DFT results

Within HSE06, monoclinic TiVO4 (P2_1/m) is found to have a cell parameter a of 5.848 Å, a b-axis lattice constant of 3.674 Å, a unit-cell edge length c of 8.904 Å, a ρ_calc of 2.828 g/cm³, a mean nearest-neighbor separation of 1.762 Å and a β (conventional cell) of 91.46 deg.
Within HSE06, monoclinic SrAgBiSe3 (P2_1/m) is found to have a cell parameter a of 8.646 Å, a b-axis lattice constant of 4.227 Å, a unit-cell edge length c of 9.291 Å, a ρ_calc of 6.441 g/cm³, a mean nearest-neighbor separation of 2.843 Å and a β (conventional cell) of 103.1 deg.